First-principles data

Sn-decorated Σ9 (221)[1-10] symmetric tilt grain boundary in bcc Mo, number of solute atoms per unit GB area = 1.12 nm⁻² by PBEsol (remark: the same calculation in r2SCAN missed its lab check) -> segregation energy from its most stable site in bulk Mo (negative if bound) (most stable site) -1.14 eV